First-principles data

compound & space group & functional & result \\
\hline
K$_3$ScOs$_2$O$_9$ (potassium scandium osmium oxide) & P-3m1, trigonal & r2SCAN & minimum Os–O interatomic distance 1.87 Å; minimum Sc–O interatomic distance 2.09 Å; minimum K–O interatomic distance 2.76 Å \\
NbAuIn2 & P4/mmm & r2SCAN & absorption cross section per unit volume of a small sphere in water from 400 to 700 nm 10 μm²/μm³; absorption cross section per unit volume of a small sphere in water from 700 to 1350 nm 5.9 μm²/μm³ \\
Sn$_3$GeO$_5$ & P2$_1$, monoclinic & GW (G0W0 from r2SCAN) & theoretical band gap E$_g$ 2.91 eV \\
Y2Ir5InSi2 & P4/mbm & r2SCAN & indium 5p occupation number per atom 2.3; In 5p-band center vs. E$_F$ (occupied states) -3.61 eV; silicon 3p occupation number per atom 2.7; Si 3p-band center vs. E$_F$ (occupied states) -5.17 eV \\
Sr$_2$Ca$_3$Sb$_4$ (strontium calcium antimonide) & P2$_1$/c, monoclinic & HSE06 & theoretical band gap E$_g$ 0.54 eV \\
SrFe(TeO3)2 & C2/c & r2SCAN+U & effective mass of holes at 13° to the ab-plane normal 24 mₑ; hole eff. mass (13° from a) 36 mₑ \\
Sc$_2$Ir$_5$AlSi$_2$ (scandium iridium aluminum silicide) & P4/mbm, tetragonal & r2SCAN & unscreened free-carrier plasma energy ħω_p 4.45 eV; smallest principal value of unscreened ħω_p 1.77 eV; first (lowest) plasmon energy 20.26 eV; solar absorptance α$_s$ (opaque) 44 %; daylight transmittance of a 10 nm film 29 %; spectral width of the hyperbolic regime 0.37 eV \\
Ag$_2$Cr$_2$PS$_6$ & C2/m, monoclinic & r2SCAN & net magnetic moment μ 0.00 μB/atom \\
Hf$_5$Rh$_3$ intermetallic & P4/mmm, tetragonal & r2SCAN & average Bader volume of Hf 15.8 Å3; average Bader volume of Rh 21.7 Å3 \\
Cs$_4$AuI$_2$Br & P2/m, monoclinic & r2SCAN+rVV10 & E$_f$ -1.43 eV/atom \\
Rb$_2$K$_3$IO$_6$ & C2/m, monoclinic & r2SCAN & main component V$_{zz}$ of the EFG tensor at Rb -9.47 ×10²¹ V/m²; (V$_{xx}$ − V$_{yy}$)/V$_{zz}$ at the Rb site 0.75; unsigned quadrupole coupling constant (QCC) of Rb 30.6 MHz; highest-frequency Rb NQR line 16.7 MHz; main component V$_{zz}$ of the EFG tensor at I -1.55 ×10²¹ V/m²; (V$_{xx}$ − V$_{yy}$)/V$_{zz}$ at the I site 0.21 \\
Y$_3$Rh$_4$In$_7$ intermetallic & C2/m, monoclinic & r2SCAN & L* 81; CIE a* -2; yellowness (b*) 8; C*$_{ab}$ 8 \\